DFT results

formula, space group, theory, calculated least direct gap [eV]
AsCuNa2, "Cmcm, #63", DFT (PBEsol), 0.65
FeKO2, "C222, #21", r²SCAN+U, 2.97